DFT results

r²SCAN gives Ag2In2SeS3 (C2, #5) an electron effective mass of 0.11 mₑ.